* InMgLa₁₄ [P4/mmm, #123], (100) face, terminated by 4 La over La₃In and, on the other side, terminated by La₃Mg over 4 La: r2SCAN mean specific surface energy 0.83 J/m^2, half the trace of the mean surface stress tensor (tensile positive) 0.7 N/m